Calculated properties

cubic OsGe [#198] | DFT-PBEsol (remark: without LO-TO splitting) | maximum zone-center phonon frequency (no LO-TO splitting): 310 1/cm